Within RPBE on rescaled PBEsol geometries, a freestanding 0.68 nm (111) film of platinum (Fm$\bar{3}$m) (3 atomic layers, 300 K, current along [1-21]) (remark: not checked against measurements) is found to have a ballistic conductance per width (Fermi level shifted by -0.2 eV) of 17.3 G₀/nm, a ballistic conductance per width (Fermi level shifted by -0.1 eV) of 17.5 G₀/nm, a ballistic conductance per width (Fermi level shifted by +0.1 eV) of 13.9 G₀/nm and a ballistic conductance per width (Fermi level shifted by +0.2 eV) of 13.6 G₀/nm. Within PBEsol on rescaled r2SCAN geometries, a free-standing 0.68 nm thick (110) film of MoSi2 (I4/mmm) (3 atomic layers, with 5.6 Cl atoms/nm² adsorbed in an ordered layer on the top face, 300 K, current along [1-10]) (remark: not checked against measurements) is found to have a ballistic conductance per width of 5.83 G₀/nm, a ballistic conductance per cross-sectional area of 0.667 ×10¹⁵ S/m², a ratio to the bulk's ballistic conductance per area of 5.48, a ratio to the bulk's conductivity (at the same constant relaxation time) of 3.12 and a ratio to the clean film's ballistic conductance (along the same crystal direction) of 1.02. A free-standing 2.95 nm thick (110) film of RuAl (Pm-3m) (14 atomic layers, with 7.9 N atoms/nm² adsorbed in an ordered layer on the top face, 300 K, current along [001]) was studied in RPBE on rescaled r2SCAN geometries (remark: not checked against measurements; functionals differ widely on its moments), where its ballistic conductance per width (Fermi level shifted by -0.2 eV) equals 43.5 G₀/nm, its ballistic conductance per width (Fermi level shifted by -0.1 eV) equals 44.0 G₀/nm, its ballistic conductance per width (Fermi level shifted by +0.1 eV) equals 36.7 G₀/nm and its ballistic conductance per width (Fermi level shifted by +0.2 eV) equals 32.1 G₀/nm. Within r2SCAN meta-GGA, a freestanding 0.41 nm (11$\bar{2}$0) film of ruthenium metal (P6$_{3}$/mmc) (3 atomic layers, 300 K, current along [0001]) (remark: not checked against measurements; magnetic here, unlike the bulk, perhaps spuriously; functionals differ widely on its moments; very sensitive to the Fermi level) is found to have a ballistic conductance per width (Fermi level shifted by -0.2 eV) of 5.42 G₀/nm, a ballistic conductance per width (Fermi level shifted by -0.1 eV) of 4.33 G₀/nm, a ballistic conductance per width (Fermi level shifted by +0.1 eV) of 5.66 G₀/nm and a ballistic conductance per width (Fermi level shifted by +0.2 eV) of 7.35 G₀/nm. A freestanding 0.75 nm (110) film of titanium mononitride (Fm$\bar{3}$m) (5 atomic layers, 300 K, current along [1-10]) was studied in PBEsol on rescaled r2SCAN geometries (remark: not checked against measurements), where its ballistic conductance per width equals 8.50 G₀/nm, its ballistic conductance per cross-sectional area equals 0.885 ×10¹⁵ S/m², its ratio to the bulk's ballistic conductance per area equals 0.698 and its ratio to the bulk's conductivity (at the same constant relaxation time) equals 0.454. A freestanding 1.17 nm (100) film of niobium phosphide (I4$_{1}$md) (7 atomic layers, 300 K, current along [010]) was studied in PBEsol + non-self-consistent spin-orbit coupling on rescaled r2SCAN geometries (remark: not checked against measurements; functionals differ widely on its moments; very sensitive to the Fermi level), where its ballistic conductance per width equals 3.82 G₀/nm, its ballistic conductance per cross-sectional area equals 0.254 ×10¹⁵ S/m², its ratio to the bulk's ballistic conductance per area equals 4.37 and its ratio to the bulk's conductivity (at the same constant relaxation time) equals 2.17. A freestanding 1.75 nm (0001) film of molybdenum phosphide (P$\bar{6}$m2) (11 atomic layers, both faces P-terminated, 300 K, current along [1-100]) was studied in r2SCAN meta-GGA (remark: not checked against measurements), where its ballistic conductance per width equals 11.3 G₀/nm, its ballistic conductance per cross-sectional area equals 0.501 ×10¹⁵ S/m², its ratio to the bulk's ballistic conductance per area equals 0.845 and its ratio to the bulk's conductivity (at the same constant relaxation time) equals 0.524. A free-standing 2.36 nm thick (111) film of Al3Sc (Pm-3m) (10 atomic layers, 300 K, current along [1-21]) was studied in r2SCAN meta-GGA (remark: not checked against measurements), where its ballistic conductance per width (Fermi level shifted by -0.2 eV) equals 12.5 G₀/nm, its ballistic conductance per width (Fermi level shifted by -0.1 eV) equals 12.0 G₀/nm, its ballistic conductance per width (Fermi level shifted by +0.1 eV) equals 10.8 G₀/nm and its ballistic conductance per width (Fermi level shifted by +0.2 eV) equals 9.95 G₀/nm. Within PBEsol on rescaled r2SCAN geometries, a freestanding 1.1 nm (111) film of metallic rhodium (Fm$\bar{3}$m) (5 atomic layers, with 8 F atoms/nm² adsorbed in an ordered layer on the top face, 300 K, current along [10-1]) (remark: not checked against measurements) is found to have a ballistic conductance per width of 21.4 G₀/nm, a ballistic conductance per cross-sectional area of 1.52 ×10¹⁵ S/m², a ratio to the bulk's ballistic conductance per area of 0.652 and a ratio to the bulk's conductivity (at the same constant relaxation time) of 0.465. Within PBEsol + non-self-consistent spin-orbit coupling on rescaled r2SCAN geometries, a freestanding 4.12 nm (0001) film of tungsten carbide (P$\bar{6}$m2) (29 atomic layers, both faces W-terminated, 300 K, current along [11-20]) (remark: not checked against measurements) is found to have a ballistic conductance per width of 17.5 G₀/nm, a ballistic conductance per cross-sectional area of 0.331 ×10¹⁵ S/m², a ratio to the bulk's ballistic conductance per area of 1.11 and a ratio to the bulk's conductivity (at the same constant relaxation time) of 1.06. A freestanding 1.42 nm (111) film of elemental silver (Fm$\bar{3}$m) (6 atomic layers, 300 K, current along [10-1]) was studied in RPBE on rescaled r2SCAN geometries (remark: not checked against measurements), where its ballistic conductance per width equals 16.4 G₀/nm, its ballistic conductance per cross-sectional area equals 0.871 ×10¹⁵ S/m², its ratio to the bulk's ballistic conductance per area equals 1.00 and its ratio to the bulk's conductivity (at the same constant relaxation time) equals 0.973. A freestanding 1.7 nm (100) film of copper dialuminide (I4/mcm) (17 atomic layers, both faces Al-terminated and cut 1.09 Å above the next Al layer, 300 K, current along [010]) was studied in RPBE on rescaled r2SCAN geometries (remark: not checked against measurements), where its ballistic conductance per width equals 18.0 G₀/nm, its ballistic conductance per cross-sectional area equals 0.806 ×10¹⁵ S/m², its ratio to the bulk's ballistic conductance per area equals 0.855 and its ratio to the bulk's conductivity (at the same constant relaxation time) equals 0.747. A freestanding 0.71 nm (111) film of gold (Fm$\bar{3}$m) (3 atomic layers, 300 K, current along [10-1]) was studied in RPBE on rescaled r2SCAN geometries (remark: not checked against measurements), where its ballistic conductance per width equals 8.74 G₀/nm, its ballistic conductance per cross-sectional area equals 0.931 ×10¹⁵ S/m², its ratio to the bulk's ballistic conductance per area equals 1.07 and its ratio to the bulk's conductivity (at the same constant relaxation time) equals 1.06. A freestanding 1.82 nm (111) film of IrAl (Pm$\bar{3}$m) (21 atomic layers, both faces Al-terminated, 300 K, current along [10-1]) was studied in RPBE on rescaled r2SCAN geometries (remark: not checked against measurements), where its ballistic conductance per width equals 8.94 G₀/nm, its ballistic conductance per cross-sectional area equals 0.377 ×10¹⁵ S/m², its ratio to the bulk's ballistic conductance per area equals 1.17 and its ratio to the bulk's conductivity (at the same constant relaxation time) equals 0.926. Within RPBE on rescaled PBEsol geometries, a freestanding 1.2 nm (110) film of cobalt aluminide (Pm$\bar{3}$m) (6 atomic layers, with 8.9 N atoms/nm² adsorbed in an ordered layer on the top face, 300 K, current along [1-10]) (remark: not checked against measurements) is found to have a ballistic conductance per width of 4.37 G₀/nm, a ballistic conductance per cross-sectional area of 0.278 ×10¹⁵ S/m², a ratio to the bulk's ballistic conductance per area of 0.664, a ratio to the bulk's conductivity (at the same constant relaxation time) of 0.398 and a ratio to the clean film's ballistic conductance (along the same crystal direction) of 0.677. A freestanding 1.77 nm (111) film of ruthenium monosilicide (Pm$\bar{3}$m) (21 atomic layers, both faces Si-terminated, 300 K, current along [1-21]) was studied in PBEsol on rescaled r2SCAN geometries (remark: not checked against measurements), where its ballistic conductance per width equals 10.1 G₀/nm, its ballistic conductance per cross-sectional area equals 0.444 ×10¹⁵ S/m², its ratio to the bulk's ballistic conductance per area equals 0.977 and its ratio to the bulk's conductivity (at the same constant relaxation time) equals 0.747. A freestanding 1.7 nm (001) film of titanium disilicide (Fddd) (with a the shortest axis and c the longest, 8 atomic layers, with 5.1 F atoms/nm² adsorbed in an ordered layer on the top face, 300 K, current along [100]) was studied in r2SCAN meta-GGA (remark: not checked against measurements), where its ballistic conductance per width equals 10.0 G₀/nm, its ballistic conductance per cross-sectional area equals 0.457 ×10¹⁵ S/m², its ratio to the bulk's ballistic conductance per area equals 0.682, its ratio to the bulk's conductivity (at the same constant relaxation time) equals 0.505 and its ratio to the clean film's ballistic conductance (along the same crystal direction) equals 0.877. A free-standing 0.61 nm thick (001) film of TiAl (P4/mmm) (indices of the four-atom cell, 3 atomic layers, both faces Al-terminated, 300 K, current along [100]) was studied in r2SCAN meta-GGA (remark: not checked against measurements), where its ballistic conductance per width (Fermi level shifted by -0.2 eV) equals 4.70 G₀/nm, its ballistic conductance per width (Fermi level shifted by -0.1 eV) equals 3.59 G₀/nm, its ballistic conductance per width (Fermi level shifted by +0.1 eV) equals 2.23 G₀/nm and its ballistic conductance per width (Fermi level shifted by +0.2 eV) equals 3.23 G₀/nm. Within RPBE on rescaled r2SCAN geometries, a free-standing 0.75 nm thick (110) film of CoSi2 (Fm-3m) (4 atomic layers, with 5 F atoms/nm² adsorbed in an ordered layer on the top face, 300 K, current along [001]) (remark: not checked against measurements) is found to have a ballistic conductance per width (Fermi level shifted by -0.2 eV) of 3.66 G₀/nm, a ballistic conductance per width (Fermi level shifted by -0.1 eV) of 3.43 G₀/nm, a ballistic conductance per width (Fermi level shifted by +0.1 eV) of 3.39 G₀/nm and a ballistic conductance per width (Fermi level shifted by +0.2 eV) of 3.14 G₀/nm. Within PBEsol on rescaled r2SCAN geometries, a free-standing 0.59 nm thick (001) film of NbAs (I41md) (4 atomic layers, unlike faces with the top one Nb-terminated, 300 K, current along the less conductive in-plane <100> axis) (remark: not checked against measurements) is found to have a ballistic conductance per width (Fermi level shifted by -0.2 eV) of 5.20 G₀/nm, a ballistic conductance per width (Fermi level shifted by -0.1 eV) of 4.32 G₀/nm, a ballistic conductance per width (Fermi level shifted by +0.1 eV) of 3.89 G₀/nm and a ballistic conductance per width (Fermi level shifted by +0.2 eV) of 2.69 G₀/nm. A free-standing 1.79 nm thick (100) film of NiSi (Pnma) (28 atomic layers, both faces Si-terminated and cut 0.87 Å above the next Ni layer, 300 K, current along [010]) was studied in RPBE on rescaled r2SCAN geometries (remark: not checked against measurements), where its ballistic conductance per width equals 12.5 G₀/nm, its ballistic conductance per cross-sectional area equals 0.531 ×10¹⁵ S/m², its ratio to the bulk's ballistic conductance per area equals 0.943 and its ratio to the bulk's conductivity (at the same constant relaxation time) equals 0.545. A freestanding 1.09 nm (010) film of titanium monosilicide (Pnma) (6 atomic layers, 300 K, current along [100]) was studied in RPBE on rescaled r2SCAN geometries (remark: not checked against measurements), where its ballistic conductance per width equals 3.45 G₀/nm, its ballistic conductance per cross-sectional area equals 0.243 ×10¹⁵ S/m², its ratio to the bulk's ballistic conductance per area equals 1.00 and its ratio to the bulk's conductivity (at the same constant relaxation time) equals 0.471. Within PBEsol on rescaled r2SCAN geometries, a free-standing 1.17 nm thick (110) film of Ta (Im-3m) (5 atomic layers, with 6.5 O atoms/nm² adsorbed in an ordered layer on the top face, 300 K, current along [001]) (remark: not checked against measurements) is found to have a ballistic conductance per width of 21.0 G₀/nm, a ballistic conductance per cross-sectional area of 1.40 ×10¹⁵ S/m², a ratio to the bulk's ballistic conductance per area of 0.757, a ratio to the bulk's conductivity (at the same constant relaxation time) of 0.565 and a ratio to the clean film's ballistic conductance (along the same crystal direction) of 0.836. A freestanding 1.83 nm (100) film of niobium metal (Im$\bar{3}$m) (11 atomic layers, 300 K, current along [001]) was studied in PBEsol on rescaled r2SCAN geometries (remark: not checked against measurements), where its ballistic conductance per width (Fermi level shifted by -0.2 eV) equals 36.8 G₀/nm, its ballistic conductance per width (Fermi level shifted by -0.1 eV) equals 34.0 G₀/nm, its ballistic conductance per width (Fermi level shifted by +0.1 eV) equals 25.0 G₀/nm and its ballistic conductance per width (Fermi level shifted by +0.2 eV) equals 22.7 G₀/nm.